When LiAgS (F-43m, No. 216) is calculated with HSE06 hybrid DFT, the C44 is 19.80 GPa, the Poisson's ratio (Hill) is 0.333, the longitudinal wave velocity of the polycrystalline aggregate is 4.224 km/s, the polycrystalline transverse sound velocity is 2.116 km/s and the Debye temperature derived from elastic moduli is 270.1 K. When Ga4Al3Sb7 (R3m, No. 160) is calculated with PET-OMAD-S (machine-learned potential), the C44 is 24.13 GPa, the Poisson's ratio (Hill) is 0.258, the empirically estimated Vickers hardness is 4.153 GPa, the longitudinal wave velocity of the polycrystalline aggregate is 4.110 km/s, the polycrystalline transverse sound velocity is 2.346 km/s and the Debye temperature derived from elastic moduli is 253.3 K. When LiCdAs (P63mc, No. 186) is calculated with PET-OMAD-S (machine-learned potential), the C44 is 20.36 GPa, the Poisson's ratio (Hill) is 0.295, the longitudinal wave velocity of the polycrystalline aggregate is 3.838 km/s, the polycrystalline transverse sound velocity is 2.069 km/s and the Debye temperature derived from elastic moduli is 253.2 K. We ran PET-OMat-S (machine-learned potential) on Be2GeSiP4 (I-4) and found that its C44 is 79.88 GPa, its Poisson's ratio (Hill) is 0.199, its longitudinal wave velocity of the polycrystalline aggregate is 7.720 km/s, its polycrystalline transverse sound velocity is 4.734 km/s and its Debye temperature derived from elastic moduli is 601.7 K.